Simulation summary

low-density a-InGaZnO4 model with ρ = 5.24 g·cm⁻³, Ga atom (bonded to 4 O at 1.82 to 1.90 Å), quenched sample no. 6, free of defects
functional: LAK on r2SCAN geometries
remark: such values missed their lab check; a learned potential made the glass
C_Q(⁷¹Ga): -18.8 MHz